Computed values

## K$_{4}$Au$_{7}$Ge$_{2}$(10$\bar{1}$7) in R$\bar{3}$m, rhombohedral
r²SCAN results
surface energy: 0.50 J/m²

## K$_{6}$CdO$_{4}$(10$\bar{1}$0) in P6$_{3}$mc, hexagonal
r2SCAN+rVV10 results
surface energy: 0.39 J/m²

## Fe$_{8}$Ni(31$\bar{2}$) in C2/m, monoclinic
r²SCAN results
surface energy: 2.51 J/m²

## Ti2Ta4Nb5 in P-1, (01-2) surface
r²SCAN results
surface energy: 2.49 J/m²

## WAl$_{5}$(30$\bar{3}$4) in P6$_{3}$22, hexagonal
r²SCAN results
surface energy: 1.75 J/m²

## Y$_{2}$SiS(100) in I4$_{1}$/amd, tetragonal
r²SCAN results
surface energy: 0.80 J/m²

## bixbyite-type vanadium sesquioxide(110)
r²SCAN results
surface energy: 1.34 J/m²

## SrAu$_{2}$In$_{2}$(001) in Pnma, orthorhombic
r²SCAN results
surface energy: 0.77 J/m²

## NbCoSi(112) in Pnma, orthorhombic, NSP calculation
r²SCAN results
surface energy: 2.70 J/m²

## Zr$_{6}$CuBi$_{2}$(11$\bar{2}$0) in P$\bar{6}$2m, hexagonal
r²SCAN results
surface energy: 1.45 J/m²

## Rb16Hg7TiF32 in P4/mmm, (110) surface
r²SCAN results
surface energy: 0.12 J/m²

## BiIn$_{2}$S$_{4}$(110) in Imma, orthorhombic
r2SCAN+rVV10 results
surface energy: 0.35 J/m²

## La$_{3}$Ni$_{3}$Zn(041) in Cmcm, orthorhombic, NSP calculation
GGA-PBEsol results
surface energy: 1.05 J/m²

## Zr$_{2}$Zn$_{3}$Al(10$\bar{1}$1) in R$\bar{3}$m, rhombohedral
r²SCAN results
surface energy: 1.75 J/m²

## Sr3MgSi2O8 in C2/c, (310) surface
r²SCAN results
surface energy: 1.05 J/m²

## TiIrGe in Ima2, (110) surface
GGA-PBEsol results
surface energy: 1.81 J/m²